Simulation summary

## Zr2Si in I4/mcm, (101) facet, 8.2 Å film
PBEsol results
electron work function: 3.40 eV

## HfTiGeSi3 in C2, (100) facet, 6.5 Å film
PBEsol results
electron work function: 4.19 eV

## Ta2VC3 in C2/c, (010) facet, 9.3 Å film
PBEsol results
electron work function: 4.26 eV

## NbO in Pm-3m, (110) facet, 4.0 Å film
PBEsol results
electron work function: 3.19 eV

## CoPt, (001) thin film, about 9 Å thick ({10-10} on the underlying hexagonal axes), with Fe for the outermost Pt
PBE results
electron work function: 4.75 eV

## Bi2Te3-type In2Te3, atomically thin sheet, 2 layers
PBE+D3(BJ) results
electron work function: 5.18 eV

## Co, (001) thin film, about 12 Å thick, with Cu for the outermost Co
PBE results
electron work function: 4.58 eV

## SnCuS2 in P4mm, atomically thin sheet, 3 layers
LDA results
remark: doubtful
electron work function: 4.44 eV